With DFT-PBE, we obtain for VMoN2 (P63/mmc) a density of states N(E) averaged over approximately EF ± 0.4 eV of 0.412 states/eV per atom.